At the DFT (r2SCAN) level, SrCaLa2Rh intermetallic (space group P4/mmm, No. 123) shows a number of 5d electrons per lanthanum atom in filled states of 2.3, a La 5d-band center vs. E_F (occupied states) of -1.46 eV, a number of 4f electrons per lanthanum atom in filled states of 0.2, a La 4f-band center vs. E_F (occupied states) of -1.85 eV, a number of 4d electrons per rhodium atom in filled states of 8.4 and a Rh 4d-band center vs. E_F (occupied states) of -2.77 eV.
According to DFT (r2SCAN), La3Ir2Ga4 intermetallic (space group C2/m, No. 12) has a number of 4s electrons per gallium atom in filled states of 1.2, a Ga 4s-band center vs. E_F (occupied states) of -6.54 eV, a number of 4p electrons per gallium atom in filled states of 2.1 and a Ga 4p-band center vs. E_F (occupied states) of -2.47 eV.
According to DFT (r2SCAN), ordered Mg0.75Zn0.25O (space group Pmmm, No. 47) has a number of 3d electrons per zinc atom in filled states of 9.9, a centre of gravity of the occupied Zn 3d states with respect to the top of the valence band of -4.63 eV, a number of 2p electrons per oxygen atom in filled states of 5.5 and a centre of gravity of the occupied O 2p states with respect to the top of the valence band of -2.60 eV.
At the DFT (r2SCAN) level, the scandium ruthenium tin carbide Sc2RuSnC (space group P4/mmm, No. 123) shows a number of 5p electrons per tin atom in filled states of 3.1, a Sn 5p-band center vs. E_F (occupied states) of -3.19 eV, a number of 2p electrons per carbon atom in filled states of 3.3 and a C 2p-band center vs. E_F (occupied states) of -4.15 eV.
At the r2SCAN+rVV10 level, C6H12CuN4OS2 (space group Cc) shows a number of 2p electrons per nitrogen atom in filled states of 3.8, a centre of gravity of the occupied N 2p states with respect to the top of the valence band of -4.82 eV, a number of 1s electrons per hydrogen atom in filled states of 0.6, a centre of gravity of the occupied H 1s states with respect to the top of the valence band of -5.96 eV, a number of 3p electrons per sulfur atom in filled states of 4.3 and a centre of gravity of the occupied S 3p states with respect to the top of the valence band of -2.06 eV.
According to DFT (r2SCAN), B2 YCd (space group Pm-3m) has a number of 4d electrons per yttrium atom in filled states of 2.4, an Y 4d-band center vs. E_F (occupied states) of -1.60 eV, a number of 4d electrons per cadmium atom in filled states of 9.9 and a Cd 4d-band center vs. E_F (occupied states) of -8.92 eV.
At the DFT (r2SCAN) level, the yttrium titanium germanide YTiGe (space group I4/mmm, No. 139) shows a number of 4p electrons per germanium atom in filled states of 3.3 and a Ge 4p-band center vs. E_F (occupied states) of -2.38 eV.
According to r2SCAN+U, Li4FeVTe2O12 (space group P1, No. 1) has a number of 3d electrons per iron atom in filled states of 5.6, a centre of gravity of the occupied Fe 3d states with respect to the top of the valence band of -5.50 eV, a number of 3d electrons per vanadium atom in filled states of 2.8, a centre of gravity of the occupied V 3d states with respect to the top of the valence band of -3.99 eV, a number of 5s electrons per tellurium atom in filled states of 0.7 and a centre of gravity of the occupied Te 5s states with respect to the top of the valence band of -9.66 eV.
At the DFT (r2SCAN) level, the rubidium lead magnesium fluoride Rb2PbMgF6 (space group Fm-3m, No. 225) shows a number of 4p electrons per rubidium atom in filled states of 6.0, a centre of gravity of the occupied Rb 4p states with respect to the top of the valence band of -8.76 eV, a number of 6s electrons per lead atom in filled states of 1.9, a centre of gravity of the occupied Pb 6s states with respect to the top of the valence band of -4.29 eV, a number of 6p electrons per lead atom in filled states of 0.7 and a centre of gravity of the occupied Pb 6p states with respect to the top of the valence band of -3.55 eV.
At the r2SCAN+rVV10 level, CrSbS3 (space group Pnma) shows a number of 3d electrons per chromium atom in filled states of 4.7, a centre of gravity of the occupied Cr 3d states with respect to the top of the valence band of -2.22 eV, a number of 5s electrons per antimony atom in filled states of 1.8, a centre of gravity of the occupied Sb 5s states with respect to the top of the valence band of -8.58 eV, a number of 5p electrons per antimony atom in filled states of 2.4 and a number of 3p electrons per sulfur atom in filled states of 4.6.
At the r2SCAN+rVV10 level, BaAg2SiTe3S (space group Cm, No. 8) shows a number of 4d electrons per silver atom in filled states of 9.9, a centre of gravity of the occupied Ag 4d states with respect to the top of the valence band of -4.30 eV, a number of 5p electrons per barium atom in filled states of 6.0, a centre of gravity of the occupied Ba 5p states with respect to the top of the valence band of -13.94 eV, a number of 3p electrons per silicon atom in filled states of 2.4 and a number of 5s electrons per tellurium atom in filled states of 1.8.
At the DFT (r2SCAN) level, YNiCuAl intermetallic (space group R3m, No. 160) shows a number of 4d electrons per yttrium atom in filled states of 2.1, an Y 4d-band center vs. E_F (occupied states) of -2.41 eV, a number of 3d electrons per nickel atom in filled states of 8.9, a Ni 3d-band center vs. E_F (occupied states) of -1.93 eV, a number of 3d electrons per copper atom in filled states of 9.7 and a Cu 3d-band center vs. E_F (occupied states) of -3.62 eV.
According to DFT (r2SCAN), Mg2ZrPd (space group Cmcm) has a number of 4d electrons per zirconium atom in filled states of 3.3, a Zr 4d-band center vs. E_F (occupied states) of -1.70 eV, a number of 4d electrons per palladium atom in filled states of 9.4 and a Pd 4d-band center vs. E_F (occupied states) of -3.81 eV.
According to DFT (r2SCAN), CaPtGaSn intermetallic (space group Cmc2_1, No. 36) has a number of 5d electrons per platinum atom in filled states of 9.1, a Pt 5d-band center vs. E_F (occupied states) of -3.72 eV, a number of 4s electrons per gallium atom in filled states of 1.3, a Ga 4s-band center vs. E_F (occupied states) of -6.46 eV, a number of 4p electrons per gallium atom in filled states of 2.4 and a Ga 4p-band center vs. E_F (occupied states) of -3.23 eV.
At the DFT (r2SCAN) level, YCoIn2 intermetallic (space group Cmcm, No. 63) shows a number of 5p electrons per indium atom in filled states of 2.3 and an In 5p-band center vs. E_F (occupied states) of -2.76 eV.
According to DFT (r2SCAN), K2U3O8(IO3)4 (space group P-1) has a number of 5p electrons per iodine atom in filled states of 2.2, a centre of gravity of the occupied I 5p states with respect to the top of the valence band of -5.31 eV, a number of 2p electrons per oxygen atom in filled states of 4.7 and a centre of gravity of the occupied O 2p states with respect to the top of the valence band of -2.43 eV.
According to r2SCAN+rVV10, Zn(H2PO4)2·2H2O (space group P2_1/c, No. 14) has a number of 3d electrons per zinc atom in filled states of 10, a centre of gravity of the occupied Zn 3d states with respect to the top of the valence band of -3.37 eV, a number of 1s electrons per hydrogen atom in filled states of 0.4, a centre of gravity of the occupied H 1s states with respect to the top of the valence band of -7.17 eV, a number of 3p electrons per phosphorus atom in filled states of 1.1 and a centre of gravity of the occupied P 3p states with respect to the top of the valence band of -5.37 eV.
At the DFT (r2SCAN) level, the lanthanum nickel silicide La3Ni2Si7 (space group Cmmm, No. 65) shows a number of 3p electrons per silicon atom in filled states of 2.7 and a Si 3p-band center vs. E_F (occupied states) of -3.24 eV.
According to DFT (r2SCAN), La12In3Bi (space group P4/mmm) has a number of 5d electrons per lanthanum atom in filled states of 2.3, a La 5d-band center vs. E_F (occupied states) of -1.09 eV, a number of 4f electrons per lanthanum atom in filled states of 0.1, a La 4f-band center vs. E_F (occupied states) of -0.76 eV, a number of 5s electrons per indium atom in filled states of 1.2 and an In 5s-band center vs. E_F (occupied states) of -5.15 eV.
At the DFT (r2SCAN) level, Ti2Ta3Ru intermetallic (space group P6_3/mmc, No. 194) shows a number of 3d electrons per titanium atom in filled states of 2.7, a Ti 3d-band center vs. E_F (occupied states) of -1.12 eV, a number of 5d electrons per tantalum atom in filled states of 4.1, a Ta 5d-band center vs. E_F (occupied states) of -2.05 eV, a number of 4d electrons per ruthenium atom in filled states of 7.3 and a Ru 4d-band center vs. E_F (occupied states) of -3.11 eV.
According to DFT (r2SCAN), CrV4S8 (space group P63/mmc) has a number of 3d electrons per chromium atom in filled states of 4.8, a centre of gravity of the occupied Cr 3d states with respect to the top of the valence band of -3.02 eV, a number of 3d electrons per vanadium atom in filled states of 3.9, a centre of gravity of the occupied V 3d states with respect to the top of the valence band of -2.46 eV, a number of 3p electrons per sulfur atom in filled states of 4.5 and a centre of gravity of the occupied S 3p states with respect to the top of the valence band of -3.91 eV.
According to DFT (r2SCAN), Ca2Cu3GaAl4 intermetallic (space group P-4m2, No. 115) has a number of 3d electrons per copper atom in filled states of 9.7, a Cu 3d-band center vs. E_F (occupied states) of -3.47 eV, a number of 4s electrons per gallium atom in filled states of 1.1, a Ga 4s-band center vs. E_F (occupied states) of -6.94 eV, a number of 4p electrons per gallium atom in filled states of 2.6 and a Ga 4p-band center vs. E_F (occupied states) of -3.26 eV.
At the DFT (r2SCAN) level, the zinc ruthenium tantalum oxide ZnRuTaO6 (space group P4_2nm, No. 102) shows a number of 2p electrons per oxygen atom in filled states of 4.9 and a centre of gravity of the occupied O 2p states with respect to the top of the valence band of -3.26 eV.
According to r2SCAN+U, CoCrO4H2 (space group P-3m1) has a number of 3d electrons per cobalt atom in filled states of 7.2, a centre of gravity of the occupied Co 3d states with respect to the top of the valence band of -2.59 eV, a number of 3d electrons per chromium atom in filled states of 4.1, a centre of gravity of the occupied Cr 3d states with respect to the top of the valence band of -2.12 eV, a number of 2p electrons per oxygen atom in filled states of 5.0 and a centre of gravity of the occupied O 2p states with respect to the top of the valence band of -4.04 eV.
According to r2SCAN+rVV10, ordered CsSr0.5Ca0.5I3 (space group Fm-3m, No. 225) has a number of 5p electrons per cesium atom in filled states of 6.0, a centre of gravity of the occupied Cs 5p states with respect to the top of the valence band of -7.57 eV, a number of 5p electrons per iodine atom in filled states of 5.7 and a centre of gravity of the occupied I 5p states with respect to the top of the valence band of -1.08 eV.
At the DFT (r2SCAN) level, LaRuP2 (space group P21/m) shows a number of 5d electrons per lanthanum atom in filled states of 2.0, a La 5d-band center vs. E_F (occupied states) of -3.13 eV, a number of 4f electrons per lanthanum atom in filled states of 0.2, a La 4f-band center vs. E_F (occupied states) of -2.02 eV, a number of 4d electrons per ruthenium atom in filled states of 7.4 and a Ru 4d-band center vs. E_F (occupied states) of -3.02 eV.
According to DFT (r2SCAN), monoclinic Pr2SiO4Te has a number of 5d electrons per praseodymium atom in filled states of 1.3, a centre of gravity of the occupied Pr 5d states with respect to the top of the valence band of -4.05 eV, a number of 3p electrons per silicon atom in filled states of 0.8, a centre of gravity of the occupied Si 3p states with respect to the top of the valence band of -6.23 eV, a number of 2p electrons per oxygen atom in filled states of 5.0 and a centre of gravity of the occupied O 2p states with respect to the top of the valence band of -4.63 eV.
At the DFT (r2SCAN) level, the vanadium sulfide V7S8 (space group C2, No. 5) shows a number of 3d electrons per vanadium atom in filled states of 3.8, a V 3d-band center vs. E_F (occupied states) of -1.78 eV, a number of 3p electrons per sulfur atom in filled states of 4.8 and a S 3p-band center vs. E_F (occupied states) of -4.23 eV.
At the DFT (r2SCAN) level, NH4CsF2 (space group Pnma, No. 62) shows a number of 5p electrons per cesium atom in filled states of 6.0, a centre of gravity of the occupied Cs 5p states with respect to the top of the valence band of -4.90 eV, a number of 2p electrons per nitrogen atom in filled states of 4.3, a centre of gravity of the occupied N 2p states with respect to the top of the valence band of -5.24 eV, a number of 1s electrons per hydrogen atom in filled states of 0.4 and a centre of gravity of the occupied H 1s states with respect to the top of the valence band of -5.57 eV.
At the DFT (r2SCAN) level, Mg2PdF8 (space group C2/m) shows a number of 4d electrons per palladium atom in filled states of 7.5, a centre of gravity of the occupied Pd 4d states with respect to the top of the valence band of -3.36 eV, a number of 2p electrons per fluorine atom in filled states of 5.7 and a centre of gravity of the occupied F 2p states with respect to the top of the valence band of -2.43 eV.
According to DFT (r2SCAN), LaCu2Zn3 (space group P6/mmm) has a number of 3d electrons per zinc atom in filled states of 10 and a Zn 3d-band center vs. E_F (occupied states) of -7.39 eV.
At the r2SCAN+rVV10 level, the lanthanum tin iodide La2SnI8 (space group C2/m, No. 12) shows a number of 5d electrons per lanthanum atom in filled states of 1.8, a number of 4f electrons per lanthanum atom in filled states of 0.2, a centre of gravity of the occupied La 4f states with respect to the top of the valence band of -1.66 eV, a number of 5s electrons per tin atom in filled states of 2.0, a centre of gravity of the occupied Sn 5s states with respect to the top of the valence band of -5.33 eV and a number of 5p electrons per tin atom in filled states of 1.7.